First-principles data

At the LDA level, Cs2HfF6 (P-3m1, no. 164) shows a m_e* of 0.83 mₑ. According to PBE, beta-Li2TiO3 (C2/c) (+2% biaxial strain in the (100) plane) (remark: doubtful) has a m_e* of 1.82 mₑ. According to PBEsol, Y3Sc2InN6 (Cm, no. 8) has a m_e* of 0.23 mₑ. According to PBEsol, SnSiO4 (Pc) (+2% biaxial strain in the (001) plane, other dimensions held) has a m_e* of 0.64 mₑ. At the PBEsol level, K2AuAs (Cmcm, no. 63) shows a m_e* of 0.27 mₑ. At the PBE level, In8GeSiO16 (P-1, no. 2) (at 6 GPa) shows a m_e* of 0.21 mₑ. At the PBE level, defect chalcopyrite ZnAl2Se4 (-1% uniaxial strain parallel to [001]) shows a m_e* of 0.18 mₑ. At the r2SCAN level, MgTeO (R3, no. 146) shows a m_e* of 0.54 mₑ. At the LDA level, PbHg4S5 (Imm2) (-1% biaxial strain in the (100) plane) shows a m_e* of 0.35 mₑ. According to r2SCAN, Na3InF6 (Fm-3m, no. 225) has a m_e* of 0.58 mₑ. At the PBEsol level, sapphire (Al2O3) shows a m_e* of 0.37 mₑ. According to PBE, YAlGa4N6 (Cm, no. 8) has a m_e* of 0.22 mₑ. According to r2SCAN+D3(BJ)-ATM, InGa3TeSe3 (P3m1, no. 156) (applied [1-100]–[11-20] shear of +2.4%) has a m_e* of 0.14 mₑ. In the lab, SiO2 (amorphous) shows an electron mass of 0.5 m_e (film, tunnelling effective mass, thermally grown thin oxide, Fowler-Nordheim tunnelling). According to PBEsol, SiO2 (C2, no. 5) (-1% uniaxial strain parallel to [010]) has a m_e* of 0.59 mₑ. At the r2SCAN level, Ca4GeN4 (P2_1/c, no. 14) (+3% biaxial strain parallel to (010)) shows a m_e* of 0.35 mₑ. At the PBE level, InGaPAs (R3m) (-2% biaxial strain in the (0001) plane) (remark: doubtful: the gap is so narrow that the bands may be inverted) shows a m_e* of 0.02 mₑ.